A thin film exposing the (001) face of Sn₂CuLi₂ (thickness ≈ 10 Å, Zn substituted for the outermost Li) was studied in PBEsol, where its mean nearest-neighbour (NN) spacing equals 2.609 angstrom, its height difference Δz between the highest and lowest atoms equals 7.917 angstrom and its dNN between a substituted site and the rest of the film equals 2.548 angstrom.

The (110) facet of VKCl₆ (space group F-43m, cubic) (d_slab = 17.0 Å) was studied in PBEsol, where its E_surf equals 0.04 J m-2.

The (100) surface of NbWB (space group Cmcm) (9.7 Å film) was studied in BEEF-vdW (remark: doubtful: it includes the strain energy of another functional's geometry), where its E_surf equals 4.07 J m-2.

The point defect Zn_{Ag} (site 4 of 5) in Al₄CuAg₅ (space group Pm, monoclinic) (1 in every 20 substituted) was studied in r2SCAN, where its density of states within about 0.4 eV of the Fermi energy equals 0.242 states/eV per atom.

The neutral point defect Sr_{Ca} (next to 3 Ca, 1 Sr and 12 Zn) in Zn₈Ca₃Sr (space group P3m1, trigonal) (supercell of 36 atoms) was studied in r2SCAN+SOC, where its density of states within about 0.4 eV of the Fermi energy equals 0.437 states/eV per atom.

Within TPSS, the neutral point defect Srᵢ in Mg₅SrP₄ (space group P-3m1, trigonal) (supercell of 40 atoms) is found to have a calculated largest energy gap near the Fermi level of 1.166 eV and a calculated occupied-unoccupied gap of 0.000 eV.

RhRu₄ (space group P-3m1, trigonal) was studied in r2SCAN, where its volume equals 13.5 Å3/atom.

Within HSE06, the (100) facet of AgAuPdCa (space group I-4m2, tetragonal) (d_slab = 8.3 Å) is found to have a vacuum work function of 3.21 eV.

Within HSE06, the (10-10) facet of Zr₃N (space group R-3c, rhombohedral) (d_slab = 8.1 Å) is found to have a density of states within about 0.2 eV of the Fermi energy of 0.547 states/eV per atom.

Within PBEsol, the (010) surface of CaPtGa2 (space group Cmcm) (5.0 Å film) is found to have a vacuum work function of 2.98 eV.

Within PBEsol+U, Gd substituting for Pb in alpha-PbO2 (space group Pbcn) (1 in 8) is found to have a calculated occupied-unoccupied gap of 0.000 eV.

Within PBEsol+DMFT, a thin film exposing the (100) face of PdF₄ (thickness ≈ 12 Å, Cl substituted for the outermost F) is found to have a long-time d-shell moment in the paramagnet (maximum over sites) of 0.109 μ_B and a largest unscreened (instantaneous) d-shell local moment of 1.150 μ_B.